Q: What does PBEsol give for the (101) surface of tantalum tungsten boride (TaW₂B) [No. 63]?
A: The surface energy per unit area is 3.57 J m⁻².

Q: What does r2SCAN give for the (101̄2) surface of BaSb₂O₆ (barium antimonate) [No. 162]?
A: The surface energy per unit area is 0.88 J m⁻².

Q: What does r2SCAN give for the (110) surface of rubidium copper hafnium sulfide (RbCuHfS₃) [No. 63]?
A: The surface energy per unit area is 0.54 J m⁻².

Task: estimate the r2SCAN result for the (100) surface of lithium calcium nickel oxide (LiCa₃Ni₈O₁₆) [No. 6].
Answer: surface energy per unit area 1.15 J m⁻²